Calculated properties

Substitutional Zn adjacent to interstitial F in silicon (Si) (charge +1, spin 1, about Cs symmetry, nucleus: Si with 4 Si at 2.34 to 2.36 Å, 3.68 Å from the atom with the most spin) was studied in HSE06 (remark: the ground state is unsure; not fully relaxed; sensitive to the k-mesh; the isotropic part lacks core polarization), where its ²⁹Si principal hyperfine coupling constant (smallest in magnitude) equals -4.80 MHz, its median-magnitude eigenvalue of A(²⁹Si) equals -5.20 MHz and its largest-magnitude principal value of the ²⁹Si hyperfine tensor equals -14.1 MHz.